| formula | system | theory | remark | C$_{11}$ [GPa] | C$_{22}$ [GPa] | C$_{33}$ [GPa] | C$_{23}$ [GPa] | C$_{13}$ [GPa] | C$_{12}$ [GPa] |
|---|---|---|---|---|---|---|---|---|---|
| Gd,Ga-codoped polar orthorhombic (Pca2_1) ZrO$_2$ with Gd on 6.25% and Ga on 6.25% of the cation sites and compensating vacancies on 3.12% of the O sites | no applied stress, random alloy modelled by one Zr$_{28}$Gd$_2$Ga$_2$O$_{62}$ SQS, single-domain, axis convention: 1 the longest axis, 3 parallel to P on the fluorite-referenced branch | HSE06 | not checked against measurements | 265 | 335 | 372 | 131 | 79 | 121 |